We ran HSE06@PBE on 4H-zinc selenide and found that its calculated electronic band gap is 2.41 eV. In the lab, ZnSe (cubic, F-43m) shows a band gap of 2.67 eV (300 K).

When InGaSe2 (R3m) (uniaxial strain ∥ [1-100]: +1.5%) is calculated with rev-vdW-DF2 (remark: doubtful: the gap is so narrow that the bands may be crossed or inverted), the calculated electronic band gap is 0.11 eV.

When AgCuAs2S2 (Pmn2_1) (uniaxial strain ∥ [100]: -0.5%) is calculated with PBE+D3(BJ), the calculated electronic band gap is 0.00 eV.

When Cu6GaGe (Pmm2) is calculated with PBEsol, the calculated electronic band gap is 0.00 eV.